DFT results

the reaction Ir(cod)(Cp)* + O* → Ir(cyclo[CH2CH2CHCHCH2CHCHCH])(Cp)* + OH* on Ir(100), cod: 1,5-cyclooctadiene by harmonic transition-state theory on RPBE//rev-vdW-DF2 → log10 of the forward rate constant in s⁻¹ (200 °C, per site at unit coverages) -0.4, log10 of the forward rate constant in s⁻¹ (300 °C, per site at unit coverages) 1.9, log10 of the forward rate constant in s⁻¹ (400 °C, per site at unit coverages) 3.5